Calculated properties

[r²SCAN] GeSi₄C in P3m1, neutral point defect Vac_{Ge}, 24-atom cell: density of states within about 0.4 eV of the Fermi level = 0.182 states/eV per atom
[DFT-LDA] A15 Nb3Ga in Pm-3n: density of states within about 0.4 eV of the Fermi level = 1.260 states/eV per atom